At the DFT (PBEsol) level, Na₂CdSiSeS₃ in No. 35 shows a mean electron mass of 0.25 electron masses.

According to WC, GaAl₂Sb₃ in No. 156 has a mean electron mass of 0.05 electron masses.

According to DFT (PBEsol), GePtS3Se in Pm has a mean electron mass of 0.54 electron masses.

At the rVV10 level, C2Cl4N3P in Cmcm (remark: doubtful) shows a mean electron mass of 3.62 electron masses.

According to hybrid DFT (HSE06), Ba₂HgS₃ in No. 62 has a mean electron mass of 0.31 electron masses.

According to r2SCAN+SOC, MgTa2O6 in P42/mnm (+3% uniaxial strain along [110], other dimensions held) has a mean electron mass of 1.72 electron masses.

At the rVV10 level, S₂As₂O₉ in No. 14 (under an applied pressure of 1 GPa) shows a mean electron mass of 1.29 electron masses.

According to DFT (LDA), TlHF₂ in No. 166 has a mean electron mass of 0.54 electron masses.